Computed values

r2SCAN+rVV10 gives tetragonal PtCuSe2 (space group P42/mmc, #131) a net magnetic moment μ of 0.0 μB/atom.

r²SCAN gives PaSc3Ir3PtSb3Te (space group R3m) a net magnetic moment μ of 0.0 μB/atom.